According to PBEsol, the band of the O-H stretch of OH bonded to Hf (one mode per cell) at the reacting site after the step Hf-O-H* + GaMe3 → Hf-O-GaMe2* + CH4 (earlier: HfCl4 binds at O-H and loses Cl as HCl, then H2O replaces the grafted group's Cl with OH, releasing HCl (three times)) on α-cristobalite SiO2(101) with 4.9 single silanols per nm² (1.6 nm² cell) (remark: not checked against measurements; the product may have lower forms; rough, from few k-points) has an absolute IR intensity A per cell (E ∥ surface, both directions summed) of 130 km/mol. According to HSE06, a N-on-B antisite next to O on the N site in h-boron nitride in P6_3/mmc (at the measured lattice, charge 0, spin 1/2, about Cs symmetry, nucleus: B with 1 O at 1.37 Å and 2 N at 1.43 to 1.45 Å, 2.9 Å from the atom with the most spin, mean of 2 alike) has a nuclear quadrupole coupling constant of ¹¹B of 3.68 MHz, a quadrupolar asymmetry parameter ηQ of 0.23, a Voronoi spin population of the atom of 0.002 electrons and a spin-up minus spin-down p occupation in the atom's PAW sphere of 0.002 electrons. At the rev-vdW-DF2//r²SCAN+rVV10 level, the etch step *AlF2 + HF(g) → *AlF2-F + H (on 1 O) (HF splitting its H-F bond) on amorphous Al2O3 surface with 7.2 fluorine atoms per square nanometer (initial bond lengths of the site's one Al: Al–F 1.65 and 1.72 Å, Al–O 1.79 and 1.82 Å, 1.11 nm² surface cell) (remark: not checked against measurements; a higher saddle may lie on the way; a lower path may exist; one patch of a glass that a learned potential made; one site of one small amorphous model; the surface is metastable, as it has a lower form) shows an activation barrier relative to the adsorbed reactants of 0.94 eV, a ΔETS vs. isolated reactants of 0.02 eV and an activation energy of the reverse reaction of 0.93 eV. At the DD-PBE0 on HSE06 geometries level, Cl on the O site next to a F interstitial defect in monoclinic zirconia (charge -1, spin 1/2, on the O site with 3 Zr at a mean 2.09 Å, about C1 symmetry, nucleus: Zr with 7 O at 2.06 to 2.28 Å, 3.16 Å from the atom with the most spin) (remark: hardly checked against measurements for such a metal; much of the isotropic part may be the PAW potential's error; the isotropic part is numerically unsure by about 3 MHz; the orbital term is left out, and may be large; the isotropic part lacks core polarization) shows an a_iso(⁹¹Zr) of 28.5 MHz. At the transition-state theory with Eckart tunneling on ωB97M-V//ωB97X-D3(BJ) level, the gas-phase protolysis MoHCp(CO)3 + N2H4 → Mo(NH2NH)Cp(CO)3 + H2 (remark: this method missed its lab check on rates; part of the path wasn't followed, so the barrier may be higher) shows a log10 rate constant (cm3 molecule-1 s-1, 100 °C, high-P limit) of -48.6, a log10 rate constant (cm3 molecule-1 s-1, 200 °C, high-P limit) of -41.3, a log10 rate constant (cm3 molecule-1 s-1, 300 °C, high-P limit) of -36.5 and a log10 rate constant (cm3 molecule-1 s-1, 400 °C, high-P limit) of -33.0. At the LDA level, ZrO2 + 12.5 at.% Al + 6.25 at.% Mo (cation basis), orthorhombic Pbca, antipolar (cell and ions relaxed to zero stress, single Zr26Al4Mo2O64 SQS cell) (remark: not checked against measurements) shows a shortest lattice parameter of the pseudocubic cell of 4.938 Å, an intermediate axis length of the pseudocubic unit cell of 4.985 Å and a longest edge of the pseudocubic cell of 5.154 Å. At the r²SCAN on HSE06 geometries level, vanadium on the Ga site in IGZO in P2/m (spin-1 center with charge 0 and pseudo-Cs symmetry, Ga/Zn row-ordered model) shows a total gallium spin population of 0.01 electrons, a total indium spin population of 0.01 electrons, a total oxygen spin population of 0.13 electrons, a total vanadium spin population of 1.83 electrons and a total zinc spin population of 0.01 electrons. According to r²SCAN on r²SCAN+rVV10 geometries, a C atom (in C3H8N; bonded to 3 H and C) of reacted Ti(NEtMe)4 (split into C9H24N3Ti (on Si and Ti) and C3H8N (on Ti)) on bare C54-TiSi2(001) (coverage 0.64 per nm²) (remark: the thin slab distorts; the surface is metastable, as it has a lower form; other products may be lower) has a Q_Bader of C (ground state) of 0.01 e, a Bader charge of C with the core hole (hole charge included) of -1.11 e and a Bader electrons gained by the adsorbate upon core-hole creation (overestimates the charge transfer) of 0.50. According to PBEsol, W substituting for Si at the coincidence interface of C54 TiSi2(001) with bcc Ta(110) (one solute atom per 1.18 nm², matched at 6:15 surface cells, rotated by 10.7°, Ta strained by 1.6% and 0.2%, with a the shortest axis and c the longest) (remark: not checked against measurements; an idealized interface, with no sites tried inside the Ta) has a segregation energy at the most stable site, relative to a substitutional site in bulk TiSi2 (negative = favorable segregation) of -2.10 eV. At the DD-PBE0 on r²SCAN geometries level, an added nickel atom in amorphous SiOₓ at x = 1.5 (averaged over the lowest-energy site in each cell) (remark: not checked against measurements; the glass is a bond-switching model) shows a (0/-1) thermodynamic transition level above the valence band edge of 4.17 eV. At the PBEsol level, a kink in the close-packed type-B ledge, whose riser is a triangular microfacet, on the (111) surface of copper in Fm-3m (modeled as a stepped and kinked (17 19 9) surface, not reconstructed, inter-kink distance = 11.4 Å, terrace width = 7.3 Å) (remark: the same calculation in r2SCAN+rVV10 missed its lab check; not converged with the slab's thickness or the k-mesh) shows an average distance between independent, thermally generated kinks as estimated at 25 °C of 47 nm and an average distance between independent, thermally generated kinks as estimated at 200 °C of 5.5 nm. At the PBEsol ΔSCF on r²SCAN+rVV10 geometries level, a surface N atom (bonded to 3 Ga, and to C of the adsorbate; 0.1 Å below the adsorbate-free surface's top heavy atom) beside intact adsorbed W(CO)6 on bare GaN(10-10) surface (adsorption density 1.01 nm⁻²) (remark: its lab check passed, but had no case like this; at best metastable, as a reacted form is lower) shows an EB(N 1s) (adsorbate-free surface E_vac = 0, calibrated to one experimental line) of 403.12 eV and a N 1s core-level shift with respect to the substrate line of 1.04 eV. According to r²SCAN ΔSCF on r²SCAN+rVV10 geometries, an O atom (bonded to N, and to Hf of the surface) of intact adsorbed N2O on hydroxylated monoclinic HfO2(001) surface (7.6 bridging OH/nm²) (adsorption density 0.95 nm⁻²) (remark: its lab check passed, but had no case like this; less sure, as electrons probably drifted into a level that the hole pulls down) has an EB(O 1s) (adsorbate-free surface E_vac = 0, calibrated to one experimental line) of 540.99 eV, an O 1s core-level shift with respect to the substrate line of 5.68 eV and a final-state component of the O 1s CLS (referenced to the substrate line) of 1.82 eV. At the PBE0-D3(BJ)/SMD//B3LYP-D4 level, the reaction between CH3COOH and Si(OH)3(OSiF3) in aqueous solution giving SiF3(OC(O)(CH3)) and Si(OH)4 (purely implicit solvation in pure water, undissociated molecules at 1 M) (remark: checked against only a few measurements) shows a ΔrG(25 °C) of 41.7 kJ mol⁻¹. According to r²SCAN+rVV10, a single copper adatom at the B-type step edge, with its triangular microfacet, on magnesium (0001) (remark: the adatom is metastable, as it's lower once it enters or rearranges the surface) has a first-neighbour Mg distance at the step foot of 2.47 Å and an absolute Hirshfeld spin moment at the foot of the step of 0.00 μB. At the PBEsol ΔSCF on r²SCAN+rVV10 geometries level, a C atom (bonded to 2 H, C and Si) of intact adsorbed Si(nPr)(OMe)3 on hydroxylated anatase TiO2(001), with 4.7 terminal OH per nm² (coverage 0.78 per nm²) (remark: its lab check passed, but had no case like this; the real surface's full reconstruction is left out) shows an EB(C 1s) (adsorbate-free surface E_vac = 0, calibrated to one experimental line) of 289.53 eV. At the PBEsol on HSE06 geometries level, Li on the Ga site next to N on the O site in monoclinic gallium oxide (charge +1, spin 1, on the Ga site with 4 O at a mean 1.84 Å and the O site with 3 Ga at a mean 1.91 Å, about C1 symmetry, nucleus: Ga with 4 O at 1.83 to 1.85 Å, 3.99 Å from the atom with the most spin) shows a nuclear quadrupole coupling constant (NQCC) of gallium-69 of 16.6 MHz and a Voronoi spin population of the atom of 0.003 electrons. At the r2SCAN level, the H-N interstitial pair in iridium in Fm-3m (108-site cell, pair separation 2.20 Å, no common host neighbours, H with 3 and N with 4 Ir neighbours) (remark: not checked against measurements) shows an Eb (positive if bound) of 0.074 eV. According to r2SCAN, Si on the Al site next to an As monovacancy in zinc blende aluminum arsenide (charge 0, atom: Si with 3 As at 2.46 Å, part of the defect) (remark: the vacancy's electrons may be shared out unevenly) has a QTAIM atomic charge of Si in the ground state of 0.58 e. According to r2SCAN, the 12 O atoms (those within 4 Å of the defect) at interstitial H (charge -1; as H on metal; nearest metals Zn at 1.7 Å, Zn at 1.8 Å, Zn at 2.9 Å, Zn at 3.0 Å and Ga at 3.1 Å) in amorphous Ga-Zn oxide (Ga:Zn = 1:5) (remark: not checked against measurements; a learned potential made the glass; usually not the lowest form at this charge; without the cell's charged background, about 0.2 eV higher per unit of positive charge) has an average initial-state O 1s core-level binding energy shift relative to the same atoms in the defect-free structure of 0.07 eV. According to harmonic transition-state theory on r²SCAN+rVV10//rev-vdW-DF2, the reaction Rh(CH2CHCHCH2)(Cp)* → Rh(cyclo[CCHCHCHCH])(CH2CHCHCH2)* + H* on Rh(211) (remark: the same calculation in rev-vdW-DF2 missed its lab check on barriers; an adsorbate's ring lies on the surface, and has nearly left its metal; the slab's lower magnetic state isn't used) has a log10 of the reverse rate coefficient in s⁻¹ per surface site at 300 °C, for unit coverages of the reacting species of -0.7. At the ωB97M-V/C-PCM//B3LYP-D4 level, the aqueous cleavage of the Si-Si bond of SiF3-SiH3 (a cluster model of silicon) by HF2⁻ with NH4⁺ (3 further explicit waters, etchant at 1 mol/L, its parts already together, associative path) (remark: this method missed its lab check) shows a Gibbs energy of activation for TS1 measured from the separated reactants (Si-F formation and H transfer, 25 °C) of 22.3 kJ mol⁻¹, a Gibbs free energy at 25 °C of adduct intermediate Int1 referenced to the infinitely separated reactants of -4.7 kJ mol⁻¹, a ΔG‡ of TS2 (Si–F bond making with H transfer, 25 °C) measured from the separated reactants of 22.3 kJ mol⁻¹, a G(INT2, adduct) − G(separated reactants) at 25 °C of 14.5 kJ mol⁻¹, a Gibbs energy of the third transition state relative to the separated reactants (Si-Si breaks and H transfer, 25 °C) of 63.0 kJ/mol and a Gibbs free energy change from the separated reactants to the product complex at 25 °C of -148.8 kJ mol⁻¹. According to PBEsol ΔSCF on HSE06 geometries, an O atom (bonded to 1 Zn at 1.98 Å and 2 Hf at 1.98 to 2.08 Å; 2.8 Å from the defect's centre; 1.0 Å into the amorphous HfO2 from the interface) at an O vacancy with added 2 F (charge 0; 1.4 Å into the amorphous InGa3Zn2O8 from the interface) in a stack of a-HfO2/a-InGa3Zn2O8 stack (remark: atoms' shifts narrowly missed their lab check; one small model of the interface; includes a wider rearrangement of the stack) has an O 1s core-level shift with respect to the mean binding energy in the interior of a-HfO2 without the defect of -0.01 eV, an initial-state O 1s CLS vs. the mean line of the defect-free a-HfO2 interior of -0.03 eV and a core-hole screening part of the oxygen 1s XPS peak shift from the mean position inside the defect-free amorphous HfO2 layer of 0.02 eV. According to DD-r²SCAN, Cr at a substitutional site in cubic diamond (carbon) (lowest-energy structure taken separately for each charge) has a (0/-1) thermodynamic transition level above the valence band edge of 4.34 eV, a rate of change with pressure of ET − EV for the (0/-1) level of 2 meV/GPa and a pressure coefficient of the (0/-1) transition level relative to the conduction band, as depth below the CBM of 4 meV/GPa.